First-principles data

orthorhombic Ag2HfSe3 (space group Imm2); TPSS (remark: doubtful: it includes the strain energy of another functional's geometry); formation energy from the elements -0.5 eV atom⁻¹
Zr2SnPtS8 (space group P3m1), on the lattice of Zr2SnPtSe8; HSE12; calculated bandgap 1.8 eV
trigonal Zn2OCl2 (space group P-3m1); DFT-LDA; electron effective mass m* 0.29 mₑ
ZnHgSe2 (space group Cm); Stillinger-Weber (force field); bulk elastic modulus 58 GPa
tetragonal Ga5N4Sb (space group I-4m2); GFN1-xTB (tight binding); elastic stiffness c11 95.48 GPa; elastic stiffness c12 73.03 GPa; elastic stiffness c13 82.80 GPa; elastic stiffness c33 140.2 GPa; elastic stiffness c44 -865.1 GPa
SnGe3 (space group P-4m2), +3.38% shear strain between [110] and [001]; r2SCAN-L; density of states N(E) averaged over approximately E_F ± 0.2 eV 0.044 states/eV per atom
rhombohedral ordered K2Se0.5Te0.5 (space group R-3m), on the lattice of Rb4SeTe; HLE16; calculated E_g^dir 3.081 eV
monoclinic PbSi5 (space group C2/m), -1.2% biaxial strain in the (001) plane; PET-OMAD-S (machine-learned potential); energy difference ΔE with respect to the unstrained lattice 2.847 meV per atom; average in-plane stress (σ_xx + σ_yy)/2 (tensile > 0) -1.702 GPa